Simulation summary

Calculations on an ordered monolayer of the carboxylic acid C12H25NO2 (R-COOH → RCOO* + ½ H2, R = 11-aminoundecyl) on bare Ni(111) (3.85 molecules per nm², 1 per cell) with rev-vdW-DF2 (remark: this kind of calculation missed its lab check; such tilts were far too large) yield an angle between the chain axis and the surface normal of 47 °. With rev-vdW-DF2, we obtain for an ordered monolayer of the alcohol C18H38O (R-OH → RO* + H*, R = octadecyl, H* on a surface anion) on wurtzite ZnO, clean (10-10) surface (2.98 molecules/nm², 1 per cell) (remark: this kind of calculation missed its lab check; such tilts were far too large) an angle between the chain axis and the surface normal of 59 °. With rev-vdW-DF2, we obtain for an ordered monolayer of the thiol C18H38S (R-SH → RS* + ½ H2, R = octadecyl) on clean ZrN(100) surface (3.18 molecules/nm², 1 per cell) (remark: this kind of calculation missed its lab check; such tilts were far too large) an angle between the chain axis and the surface normal of 57 °. With rev-vdW-DF2, we obtain for an ordered monolayer of the carboxylic acid C7HF5O2 (R-COOH → RCOO* + ½ H2, R = pentafluorophenyl) on Co(0001) (clean surface) (2.72 molecules/nm², 1 per cell) (remark: this kind of calculation missed its lab check; such tilts were far too large) an angle between the chain axis and the surface normal of 3 °. Calculations on an ordered monolayer of the carboxylic acid C11H5F17O2 (R-COOH → RCOO* + ½ H2, R = 1H,1H,2H,2H-perfluorodecyl) on Ag(111) (clean surface) (3.47 molecules/nm², 1 per cell) with rev-vdW-DF2 (remark: this kind of calculation missed its lab check; such tilts were far too large) yield an angle between the chain axis and the surface normal of 35 °. Calculations on an ordered monolayer of the thiol C12H26S (R-SH → RS* + ½ H2, R = dodecyl) on Ti(0001) (clean surface) (4.49 molecules/nm², 1 per cell) with rev-vdW-DF2 (remark: this kind of calculation missed its lab check; r2SCAN+rVV10's magnetism here may be an artefact; such tilts were far too large; without spin, though the layer may be magnetic) yield an angle between the chain axis and the surface normal of 40 °. Calculations on an ordered monolayer of the amine C4H11N (R-NH2 → RNH2*, R = butyl) on Nb(110) (clean surface) (4.34 molecules/nm², 1 per cell) with rev-vdW-DF2 (remark: this kind of calculation missed its lab check; such tilts were far too large) yield an angle between the chain axis and the surface normal of 37 °. With rev-vdW-DF2, we obtain for an ordered monolayer of the alkyne C8H6 (R-C≡CH → RCC* + ½ H2, R = phenyl) on Rh(111) (clean surface) (3.22 molecules/nm², 1 per cell) (remark: this kind of calculation missed its lab check; such tilts were far too large) an angle between the chain axis and the surface normal of 25 °. With rev-vdW-DF2, we obtain for an ordered monolayer of the phosphonic acid C11H26NO3P (R-PO(OH)2 → RPO3H* + H*, R = 11-aminoundecyl, H* on a surface anion) on clean GaN(10-10) surface (3.04 molecules/nm², 1 per cell) (remark: this kind of calculation missed its lab check; such tilts were far too large; protons moved, so the layer isn't quite the equation's product) an angle between the chain axis and the surface normal of 59 °. Calculations on an ordered monolayer of the silanetriol C4H12O3Si (O-H* + R-Si(OH)3 → O-Si(OH)2R* + H2O, R = butyl) on hydroxylated α-Al2O3(1-102) (terminal OH: 4.1 per nm², bridging OH: 4.1 per nm²) (4.11 molecules/nm², 1 per cell) with rev-vdW-DF2 (remark: this kind of calculation missed its lab check; such tilts were far too large; the silanes aren't cross-linked) yield an angle between the chain axis and the surface normal of 54 °. With rev-vdW-DF2, we obtain for an ordered monolayer of the thiol C12H10S (R-SH → RS* + ½ H2, R = biphenyl-4-yl) on Al(111) (clean surface) (3.63 molecules/nm², 1 per cell) (remark: this kind of calculation missed its lab check; such tilts were far too large) an angle between the chain axis and the surface normal of 43 °. With rev-vdW-DF2, we obtain for an ordered monolayer of the phosphonic acid C18H39O3P (R-PO(OH)2 → RPO3H* + H*, R = octadecyl, H* on a surface anion) on bare tetragonal SrTiO3(001), TiO2-ended (3.3 molecules/nm², 1 per cell) (remark: this kind of calculation missed its lab check; such tilts were far too large) an angle between the chain axis and the surface normal of 55 °.